First-principles data

4H-SiC, Mg substitutional on Si (Mg_Si), 4H polytype, charge 0, spin 1, on the quasi-cubic site of Si, about Cs symmetry, nucleus: C with 4 Si at 1.88 to 1.90 Å, 2.89 Å from the atom with the most spin, mean of 2 alike / HSE06 / carbon-13 contact hyperfine coupling: 7.22 MHz / ¹³C anisotropic hyperfine parameter b (A∥ = a + 2b): 3.20 MHz / spin density integrated over the atom's Voronoi cell: 0.057 electrons / PAW-sphere s spin population of the atom: 0.003 electrons / integrated p spin density inside the atomic PAW sphere: 0.034 electrons
diamond (C), substitutional Al impurity (Al_C), charge 0, spin 1/2, about C3v symmetry, nucleus: C with 4 C at 1.53 to 1.54 Å, 3.72 Å from the atom with the most spin, mean of 3 alike / r2SCAN on HSE06 geometries (remark: in a test radical the isotropic part was over 25% off the all-electron value) / carbon-13 contact hyperfine coupling: 3.38 MHz / ¹³C anisotropic hyperfine parameter b (A∥ = a + 2b): 1.59 MHz